DFT results

crystal; symmetry; case; method; surface energy σ [J m⁻²]
L12 Pd3Fe; Pm-3m; (111) surface, 8.8 Å film; MACE-MPA-0 (machine-learned potential); 1.4
CsCl-type YCu(110); -; thickness t = 9.8 Å; DFT-PBE; 1.1
BAlAsSb(11-20); No. 160; thickness t = 3.8 Å; DFT-PBEsol; 0.7
PtSn4; Ccce; (001) surface, 9.6 Å film; DFT-PBEsol; 0.8